Computed values

## NaMn4N4(100) surface (I4/m)
r2SCAN meta-GGA results
surface energy: 1.2 J/m2

## Zn4HfN4 (C2/c)
r2SCAN meta-GGA results
density: 7.04 g/cm³
energy above competing phases: 10 meV/atom
cohesive energy: 4.02 eV/atom

## Mn5GeB2(105) surface (I4/mcm)
r2SCAN meta-GGA results
surface energy: 1.9 J/m2

## Ta4Ge (P1)
r2SCAN meta-GGA results
energy of formation: -0.2 eV/atom

## chalcopyrite CdSiAs2 (I-42d)
r2SCAN meta-GGA results
electronic permittivity by r2SCAN: 11.40
experimental value: electronic permittivity = 11.6 (in the basal plane)

## YFeAl2 (Cmcm), double counting: fixed, bands: pbesol, kelvin: 600
PBEsol+DMFT at 600 K with a fixed double counting, paramagnetic results
paramagnet's gap by DMFT: 0.0 eV
mass enhancement by DMFT: 1.81
electronic heat capacity coefficient γ by DMFT, per formula unit: 21.5 mJ/(mol K²)
paramagnet's largest lasting local moment along one axis by DMFT: 1.02 μB
largest instantaneous local moment along one axis by DMFT: 1.96 μB

## Ti2RuO6 (Cmmm)
r2SCAN meta-GGA results
net moment: 0.0 μB/atom

## Co5Cu3Be6 (P4/mmm)
DFT (PBEsol) results
bulk modulus: 190 GPa

## CuCoO2 (C2/m)
r²SCAN+U results
bulk modulus: 163 GPa

## CdGa2ZrO6 (C2/c)
r2SCAN meta-GGA results
volume: 13 Å³/atom

## Mg2V3S5 (C2/m)
r2SCAN meta-GGA results
shear modulus: 58 GPa
Young's modulus: 144 GPa

## ZrMoO5 (P2_1/c)
r²SCAN+rVV10 results
volume: 13 Å³/atom

## Ta5CN4(21-30) surface (P-6m2)
r2SCAN meta-GGA results
surface energy: 3.2 J/m2

## Ti3Nb2Fe3Ru2Sb5 (Imm2), (001) surface
DFT (PBEsol) results
surface energy: 1.9 J/m2

## LaYb2N3 (P2_1/m)
r2SCAN meta-GGA results
energy of formation: -1.5 eV/atom

## ZrTaV2Se6 (P2_1)
r²SCAN+rVV10 results
energy of formation: -1.2 eV/atom

## Fe3ScO6 (C2/c)
r2SCAN meta-GGA results
lead of the lowest order, collinear or not, over parallel spins: 330 meV per magnetic atom

## BiNbReO6 (R3)
r²SCANh results
net moment: 0.0 μB/atom

## CaNi2 (P6/mmm), (10-13) surface, no spin
r2SCAN meta-GGA results
surface energy: 1.3 J/m2

## NbP2Se7 (C2/m), no spin
r²SCAN+rVV10 results
density: 4.66 g/cm³
cohesive energy: 3.64 eV/atom

## IrWSe5 (P-1)
r²SCAN+rVV10 results
energy of formation: -0.4 eV/atom

## Sc3O4 (P-3m1)
r2SCAN meta-GGA results
remark: the magnetic order is undecided
net moment: 0.1 μB/atom

## Mn2CoIrSi2 (Pmn2_1)
r2SCAN meta-GGA results
net moment: 1.3 μB/atom

## nickel tetrachloroaluminate (NiAl2Cl8) (C2/c)
r²SCAN+U+rVV10 results
energy of formation: -1.5 eV/atom

## CuC (P-3m1)
r²SCAN+rVV10 results
remark: the magnetic order is undecided
largest atomic moment: 0.11 μB
magnetisation: 0.01 T
size of the spin polarisation at Fermi level: 6 %

## YMnCoSi2 (P4/nmm)
r2SCAN meta-GGA results
volume: 16 Å³/atom

## SmGdCrNiSi4 (Pmmn), (001) surface
r2SCAN meta-GGA results
surface energy: 1.6 J/m2

## aluminum nitride (AlN) (Pm-3n)
r2SCAN meta-GGA results
shear modulus: 81 GPa
Young's modulus: 211 GPa
experimental value: AlN (P63mc): shear modulus = 130 GPa; AlN (hexagonal, P63mc): Young's modulus = 350 GPa (ceramic, approximate)

## rock-salt calcium selenide
diffusion Monte Carlo on cohesion (with LDA's fixed nodes) results
cohesive energy by diffusion Monte Carlo: 4.56 eV per atom
experimental value: cohesive energy = 776 kJ/mol (heats of formation)

## InGaSb4 (P-3m1)
r²SCAN+rVV10 results
volume: 27 Å³/atom

## Cr5ZnN2 (C2/m)
r2SCAN meta-GGA results
energy of formation: -0.3 eV/atom

## Ra2SiO4 (Pnma)
r2SCAN meta-GGA results
volume: 17 Å³/atom